First-principles data

Tl2NiMnO6 in R3 (double counting: following, kelvin: 600) was studied in PBEsol+DMFT at 600 K, paramagnetic, where its paramagnet's gap by DMFT equals 1.7 eV, its paramagnet's largest lasting local moment along one axis by DMFT equals 3.0 μB and its largest instantaneous local moment along one axis by DMFT equals 3.16 μB.
Within PBEsol+DMFT at 600 K, paramagnetic, LaFeAsO in P4/nmm, No. 129 (double counting: following, kelvin: 600) is found to have a paramagnet's gap by DMFT of 0.0 eV, a paramagnet's largest lasting local moment along one axis by DMFT of 2.9 μB and a largest instantaneous local moment along one axis by DMFT of 3.09 μB.
Within PBEsol+DMFT at 600 K with a fixed double counting, paramagnetic, Ta2Mn3OsC in P4/mmm, No. 123 (double counting: fixed, kelvin: 600) is found to have a paramagnet's gap by DMFT of 0.0 eV, a mass enhancement by DMFT of 1.7, an electronic heat capacity coefficient γ by DMFT, per formula unit of 25.8 mJ/(mol K²), a paramagnet's largest lasting local moment along one axis by DMFT of 1.1 μB and a largest instantaneous local moment along one axis by DMFT of 2.24 μB.
gamma′-Fe3PtN (double counting: fixed, kelvin: 600) was studied in PBEsol+DMFT at 600 K with a fixed double counting, paramagnetic, where its paramagnet's gap by DMFT equals 0.0 eV, its mass enhancement by DMFT equals 4.4, its electronic heat capacity coefficient γ by DMFT, per formula unit equals 92.9 mJ/(mol K²), its paramagnet's largest lasting local moment along one axis by DMFT equals 2.0 μB and its largest instantaneous local moment along one axis by DMFT equals 2.51 μB.